{"compound": "SrCa2Te3", "space_group": "P-3m1", "system": "point defect I_Te (next to 3 Ca and 3 Sr), 1 in 12", "method": "PBEsol", "ΔE_sub [eV]": 0.50}
{"compound": "MnTa2S6", "space_group": "C2/m", "system": "two-dimensional crystal, 2 layers", "method": "r2SCAN+D3(BJ)", "energy of cleavage [J m⁻²]": 0.41}
{"compound": "double perovskite MgLa2PtO6", "system": "point defect Cu_Mg, 1 in 4", "method": "r²SCAN", "net μ_spin per cell [Bohr magnetons]": 1, "highest spin moment of any atom [Bohr magnetons]": 0.635}
{"compound": "ordered Mg0.125Cd0.125Zn0.75O", "space_group": "P3m1", "system": "point defect Cd_Zn[0] (site 2 of 2), 32-atom cell", "method": "DD-RSH-CAM", "calculated widest band gap in the vicinity of the Fermi level [eV]": 3.697, "calculated HOMO-LUMO energy gap ΔE_HL [eV]": 3.697}
{"compound": "Sc2Ni3Zn", "space_group": "P63/mmc", "method": "PBEsol", "DOS near E_F (about ±0.4 eV) [states/eV per atom]": 0.652, "Hill shear modulus [GPa]": 56.68, "E_Hill [GPa]": 149.9, "stiffness matrix element C11 [GPa]": 240.9, "stiffness matrix element C12 [GPa]": 76.49, "stiffness matrix element C13 [GPa]": 96.49}
{"compound": "2H-NbS2", "space_group": "P63/mmc", "system": "point defect Si_S, 1 in 16", "method": "HSE06", "DOS near E_F (about ±0.4 eV) [states/eV per atom]": 0.352}
{"compound": "Li2TlCl3", "system": "(010)-oriented slab, about 8 Å thick (on the ordered crystal's own axes), with Cs for the outermost Tl", "method": "HISS+SOC", "CBM depth below vacuum [eV]": 1.45}
{"compound": "ordered Hg0.25Zn0.75Se0.75Te0.25", "space_group": "Pm", "method": "PBEsol", "formation energy [eV atom⁻¹]": -0.46}
{"compound": "Ta2GeO6", "space_group": "Cc", "system": "point defect Sn_Ge, 1 in 4", "method": "r²SCAN", "calculated widest band gap in the vicinity of the Fermi level [eV]": 2.630, "calculated HOMO-LUMO energy gap ΔE_HL [eV]": 2.630}
{"compound": "Ge3S2I2", "space_group": "C2/m", "system": "two-dimensional crystal, 2 layers", "method": "HISS+SOC", "remark": "doubtful: the result may have an error that comes from the set-up or the analysis", "m_e* [m_0]": 0.17}
{"compound": "Sc2InSe", "space_group": "P63/mmc", "method": "PET-OMAD-S (machine-learned potential)", "bulk modulus B [GPa]": 73}
{"compound": "Y5Ga2Ge2", "space_group": "Cm", "method": "r²SCAN", "cell volume per atom [Å³/atom]": 24.3}
{"compound": "(010) Mg5Rh6Sn surface", "space_group": "Cmmm", "system": "13.1 Å film", "method": "r²SCAN", "remark": "doubtful", "DOS near E_F (about ±0.2 eV) [states/eV per atom]": 0.492}
{"compound": "(10-10) YSc2Pd4In surface", "space_group": "R-3m", "system": "6.7 Å film", "method": "HSE06", "DOS near E_F (about ±0.2 eV) [states/eV per atom]": 0.543}
{"compound": "TaNb2MoC2", "space_group": "P3m1", "system": "point defect Si_C (next to 6 Nb), 1 in 8", "method": "optPBE-vdW", "remark": "doubtful: it includes the strain energy of another functional's geometry", "ΔE_sub [eV]": 3.63}
{"compound": "Si7C3Ge4", "space_group": "P1", "method": "r2SCAN+SOC", "DOS near E_F (about ±0.4 eV) [states/eV per atom]": 0.070}
{"compound": "Pu2Ni2In", "space_group": "P4/mbm", "method": "v2-sregTM", "remark": "not the ground state", "DOS near E_F (about ±0.2 eV) [states/eV per atom]": 1.813, "spin polarization ratio near the Fermi energy [%]": 69.83, "highest spin moment of any atom [Bohr magnetons]": 4.965}
{"compound": "BaGa2Te4", "space_group": "Cccm", "method": "MACE-MPA-0 (machine-learned potential)", "formation energy [eV atom⁻¹]": -0.83}
{"compound": "Fr2GeAs2", "space_group": "C2/c", "system": "neutral As vacancy, 30-atom cell", "method": "HSE06", "calculated HOMO-LUMO energy gap ΔE_HL [eV]": 0.588, "net μ_spin per cell [Bohr magnetons]": 1, "highest spin moment of any atom [Bohr magnetons]": 0.162}
{"compound": "ordered AlP0.5As0.5", "space_group": "R3m", "system": "point defect P_As[0] (site 2 of 4), 48-atom cell, from the pure elements", "method": "PBEsol", "ΔE_f [eV]": -0.30}
{"compound": "Hf2Zr2TaS10", "space_group": "P-3m1", "system": "point defect V_S[0] (site 5 of 5), 45-atom cell, from the pure elements", "method": "r²SCAN", "remark": "doubtful: it includes the strain energy of another functional's geometry", "ΔE_f [eV]": 4.29}
{"compound": "(11-20) NiAs-type CoSb surface", "space_group": "P63/mmc", "system": "5.7 Å film", "method": "HISS", "DOS near E_F (about ±0.4 eV) [states/eV per atom]": 0.319, "spin polarization ratio near the Fermi energy [%]": 14.21, "highest spin moment of any atom [Bohr magnetons]": 1.827}
{"compound": "(110) Ag3Al7 surface", "space_group": "C2/m", "system": "8.7 Å film", "method": "HSEsol", "DOS near E_F (about ±0.2 eV) [states/eV per atom]": 0.263}
{"compound": "ordered Zr0.5Ti0.5Se2", "space_group": "P2/m", "system": "vanadium replacing zirconium, 1 in 4", "method": "r2SCAN+rVV10", "DOS near E_F (about ±0.4 eV) [states/eV per atom]": 0.251, "spin polarization ratio near the Fermi energy [%]": 42.00, "net μ_spin per cell [Bohr magnetons]": 1.46, "highest spin moment of any atom [Bohr magnetons]": 1.529}
{"compound": "CaYSc2Se4", "space_group": "P2/m", "system": "point defect Y_i[0], 32-atom cell", "method": "r2SCAN+SOC", "DOS near E_F (about ±0.4 eV) [states/eV per atom]": 0.517}
{"compound": "(010) CsVSSe2 surface", "space_group": "P-1", "system": "13.1 Å film", "method": "r²SCAN", "calculated energy band gap [eV]": 0.54}
{"compound": "BaTl2MoWO8", "space_group": "R3m", "method": "SevenNet-0 (machine-learned potential)", "remark": "doubtful: the cell and its end members may not have kept one structure", "mixing enthalpy with respect to R-3m BaTl2Mo2O8 and R-3m BaTl2W2O8 [meV per atom]": 0.184}
{"compound": "Cr5S8", "space_group": "C2/m", "system": "neutral Cr vacancy (site 3 of 3), 26-atom cell", "method": "HSE06", "remark": "not the ground state; doubtful: the cells may be in different spin or electronic states, so their differences needn't come from the stated change", "DOS near E_F (about ±0.4 eV) [states/eV per atom]": 0.213, "spin polarization ratio near the Fermi energy [%]": 87.24}
{"compound": "AgGaSeSO8", "space_group": "Cm", "method": "SevenNet-l3i5 (machine-learned potential)", "cell volume per atom [Å³/atom]": 14.1}
{"compound": "Ca4TeSF4", "space_group": "Cmmm", "method": "PBEsol", "remark": "doubtful: it relaxed to a cell whose proportions differ from the given one's by over 8%", "hole effective mass (harmonic mean over directions) [m_0]": 0.666, "Hill shear modulus [GPa]": 26.19, "E_Hill [GPa]": 69.08, "maximum zone-centre vibrational frequency of the computational cell [cm-1]": 379.2, "mixing enthalpy with respect to I4/mmm Ca2TeF2 and I4/mmm Ca2SF2 [meV per atom]": 22.04, "ν (Hill average)": 0.319}
{"compound": "AgCuAl6", "space_group": "Fm-3m", "system": "point defect O_i[0], 32-atom cell", "method": "TM", "DOS near E_F (about ±0.4 eV) [states/eV per atom]": 0.358}
{"compound": "K2NaIrH6", "space_group": "Fm-3m", "method": "SevenNet-l3i5 (machine-learned potential)", "aggregate compressional wave velocity V_P [km s⁻¹]": 3.923, "polycrystalline shear wave velocity [km s⁻¹]": 2.141, "Debye temperature Θ_D from the average sound velocity [K]": 299.8}